Q: What does LAK give for the (110) surface of Al2CO (I-42d) (4.7 Å film)?
A: The electron affinity is 4.07 eV.